Calculated properties

When O replacing N (O_N) in ScAl7N8 in Cm (ordered alloy, 2a site coordinated by 3 Al and 1 Sc at an average distance of 1.92 Å) is calculated with r2SCAN meta-GGA (remark: this charge state isn't settled), the distance from the O atom to its nearest neighbour, Al (charge 0) is 1.83 Å and the displacement of the O atom from the lattice site (charge 0) is 0.24 Å.

We ran r2SCAN meta-GGA on O at an interstitial site (O_i) in CuAu-ordered GaAlAs2 (alloy with ordered site occupancies) and found that its distance from the O atom to its nearest neighbour, Al (charge 0) is 1.71 Å and its distance from the O atom to its nearest neighbour, Al (charge -2) is 1.82 Å.